HSE12 run on HfS2 (space group R-3m), sheet, 1 layer finished: ionization potential = 7.21 eV
HSEsol run on MgCd2Se3 (010) surface (space group #44), 6.4 Å thick film finished: ionization potential = 6.50 eV
PBEsol run on Ba4SbBr5 (010) surface (space group #12), 9.8 Å thick film finished: ionization potential = 4.04 eV
mBEEF run on Rb2MgCl2I2 (space group I4/mmm), (100) surface, 7.6 Å film finished: ionization potential = 5.65 eV